formula  symmetry  system  theory  remark  result
Ba4Ta2O9  P63/m  -  HSE06+BSE  -  energy of the first bright exciton 4.766 eV; real part of the complex refractive index at 589 nm with excitonic effects 2.031
LiAg4F5  I4/m  -  PBEsol  doubtful: the gap is so narrow that the bands may be inverted  electron effective mass m* 0.80 mₑ
CaAuGaAl2  I4mm  -  HSE06  without LO-TO splitting  highest optical phonon frequency at Γ 278 1/cm
BaPdBi2  Cmcm  -  r²SCAN  -  Debye temperature from elastic wave velocities 157.3 K
Bi2OS2  P4/nmm  -  r²SCAN+D3(BJ)  -  heat of formation -0.8 eV atom⁻¹
monoclinic Ba2BiTaO6  -  -  r²SCAN  -  lowest zone-centre optic mode frequency (negative when imaginary) 57.09 1/cm; average high-frequency dielectric constant 5.138; n∞ (orientational average) 2.267
aluminum monotelluride  Fm-3m  uniaxially strained by -1.5% along [001]  LDA+SOC  -  electronic DOS in a window of about ±0.2 eV centered on the Fermi energy 0.450 states/eV per atom; Fermi velocity averaged over the Fermi surface 9.609 10⁵ m/s
Ti2NiAg  P4mm  -  HSE06  -  calculated band gap 0.0 eV
Tl3In2I5  C2/m  -  PBEsol  doubtful  electron effective mass m* 0.26 mₑ
indium vanadate  I41/a  -  MS1  -  calculated band gap 2.0 eV
TiRh2Ni  P4/mmm  -  r²SCAN  -  lattice parameter a 3.829 Å; lattice parameter c 3.584 Å; density 9.873 g/cm3; mean nearest-neighbor separation 2.622 Å
ordered BaMg0.5Cd1.5Sb2  C222  -  MACE-MPA-0 (machine-learned potential)  -  cell volume per atom 32 Å³/atom
CaGe2AsP  P2/m  -  SCAN+rVV10  -  calculated band gap 0.0 eV
cubic perovskite SrNbO3  Pm-3m  -  r²SCAN  -  electronic DOS in a window of about ±0.4 eV centered on the Fermi energy 0.244 states/eV per atom; highest phonon frequency at q = 0 for the cell used in the calculation 756.8 1/cm
KTlH2Br4  I422  -  PBEsol  -  harmonic average of the effective mass of holes over crystal directions 0.612 mₑ; GH 7.27 GPa; Young's modulus (Voigt–Reuss–Hill average) 18.88 GPa; elastic stiffness constant C11 28.76 GPa; elastic stiffness constant C12 16.04 GPa
MnFe2Pd3  P4/mmm  -  HSE06  not the ground state; doubtful: it relaxed to a cell whose proportions differ from the given one's by over 8%  net magnetic moment μ 2.0 Bohr magnetons per atom